Within r²SCAN, Zn$_{2}$PtNiZr$_{2}$Mg$_{2}$ (space group #115) is found to have a computed band gap with spin-orbit coupling of 0.00 eV.

Ta4Rh2N (space group Fd-3m) was studied in r²SCAN, where its computed band gap with spin-orbit coupling equals 0.00 eV.

Ba8CaB6N12 (space group Pm-3m) was studied in HSE, where its computed band gap with spin-orbit coupling equals 3.19 eV.

Within HSE, Sc$_{3}$GeTe$_{2}$ (space group #15) is found to have a computed band gap with spin-orbit coupling of 0.00 eV.

Within r²SCAN, Pd$_{3}$Hf$_{2}$ (space group #12) is found to have a computed band gap with spin-orbit coupling of 0.00 eV.

Within r²SCAN, Sn$_{3}$Sc$_{10}$Te$_{3}$ (space group #189) is found to have a computed band gap with spin-orbit coupling of 0.00 eV.

IrRh$_{2}$V (space group #40) was studied in r²SCAN, where its computed band gap with spin-orbit coupling equals 0.00 eV.

NaFr$_{2}$I (space group #123) was studied in HSE, where its computed band gap with spin-orbit coupling equals 0.00 eV.